First-principles data

PBEsol + spin-orbit coupling gives LaPtAgAl2 [P4/nmm] a resistivity at 300 K (a) of 30 μΩ cm and a resistivity at 300 K (c) of 120 μΩ cm.
r²SCAN + spin-orbit coupling gives orthorhombic TiTeSe4 [Imma] (remark: The undoped crystal's own electrons and holes change the coefficient by 10 μV/K or more up to 10¹⁸ per cm³ at 300 K, up to 10¹⁹ at 600 K and up to 10²⁰ at 900 K, and the second set's often at heavier doping and lower temperature too. Those values hang on the gap, and on giving electrons and holes the same relaxation time. r2SCAN usually makes a gap too narrow. HSE06 gives these bands a gap of 0.45 eV) a undoped conductivity over relaxation time (300 K) of 0.067 ×10¹⁸ per Ω m s, a undoped conductivity over relaxation time (600 K) of 0.86 ×10¹⁸ per Ω m s and a undoped conductivity over relaxation time (900 K) of 2.7 ×10¹⁸ per Ω m s.
r²SCAN+U gives CrSnIrO6 [P42nm] (at 600 K) a frequency below which heat is carried (50%) of 80 cm-1 and a frequency below which heat is carried (90%) of 168 cm-1.
DFT (r2SCAN) predicts that rhombohedral Lu6WO12 [R-3] has a volume of 12.8 Å³ per atom.